Computed values

| crystal | case | method | remark | activation barrier relative to the adsorbed reactant [eV] |
|---|---|---|---|---|
| the reaction acac* → CH3C(O)CHC(CH2)O* + H* on Ru(10-15) | acac: acetylacetonate | optB88-vdW//rev-vdW-DF2 | the same calculation in rev-vdW-DF2 missed its lab check | 0.57 |